First-principles data

Crystal; Symmetry; System; experiment; Method; Remark; Result
trigonal ordered InP0.75As0.25; #156; -; -; PBEsol; -; formation energy per atom -0.19 eV per atom
Mg4BrClI6; Cm; -; -; r²SCAN+D3(BJ)-ATM; -; formation energy per atom -1.59 eV per atom
tetragonal TaSiBi; #129; -; -; MS2; doubtful; N(E) within ~0.2 eV of E_F 0.273 states/eV per atom
rhombohedral Nb2Mn3Si; #166; -; -; MACE-MPA-0 (machine-learned potential); -; volume per atom 13.5 A^3/atom
tetragonal Fe5Li; #123; -; -; PBEsol; doubtful; bulk elastic modulus 124 GPa
orthorhombic Pd3MgO6; #65; -; -; HSE06; -; calculated min. direct gap 1.341 eV
orthorhombic LiGeNO; #59; -; -; PBEsol; -; low-frequency dielectric constant 22.4
trigonal GaBNSb; #156; (0001)-plane biaxial strain: +3.6%, cell clamped out of plane; -; HISS; -; calculated band gap E_g 0.00 eV
monoclinic SrCa5P3At3; #8; at 6 GPa; -; rSCAN; -; calculated min. direct gap 1.985 eV
CaTe; P63/mmc; -; -; HSE06; -; calculated min. direct gap 2.901 eV
tetragonal BaV2P2; #139; -; -; PET-OMat-S (machine-learned potential); -; formation energy per atom -0.85 eV per atom
wurtzite Si0.5Ge0.5; #186; at 1 GPa; -; PBEsol; -; calculated min. direct gap 0.437 eV
trigonal CaMg2As2; #164; -; -; r2SCAN; -; formation energy per atom -1.14 eV per atom
triclinic ordered Mg0.25Zn0.75SiAs2; #1; -; -; PET-MAD-S 1.6 (machine-learned potential); -; "G_VRH 40.42 GPa; isotropic Young's modulus in the Voigt–Reuss–Hill (VRH) scheme 100.9 GPa; Γ-point frequency of the computational cell's topmost phonon branch 401.6 cm⁻¹; excess enthalpy over a mechanical mixture of Pna21 MgSiAs2 and Pna21 ZnSiAs2 8.397 meV atom⁻¹; VRH Poisson's ratio 0.248; longitudinal sound velocity v_l (polycrystalline) 5.244 km s⁻¹"
Sc2Ga2AlN5; R3m; -; -; PBEsol; -; calculated band gap E_g 2.46 eV
tetragonal ordered InAs0.4Sb0.6; #119; -; "InAs0.4Sb0.6 (alloy, F-43m): optical gap = 0.1 eV (298 K, approximate composition of gap minimum; may be raised by Moss-Burstein shift, optical absorption)"; HSE06; -; calculated min. direct gap 0.184 eV